Task: estimate the PBE0-D3(BJ) result for gaseous Mo(NtBu)2(NEt2)2.
Answer: shortest Mo-N bond length (center to ligand) 1.737 Å, longest Mo-N bond length, centre to ligand 1.969 Å, intrinsic atomic orbital charge on the central Mo 1.39 e and QTAIM charge on the central Mo 2.30 e